Computed values

## Ba8La4Cu3O6N6 (space group Immm, no. 71)
DFT (r2SCAN) results
mean atomic volume: 20 Å³ per atom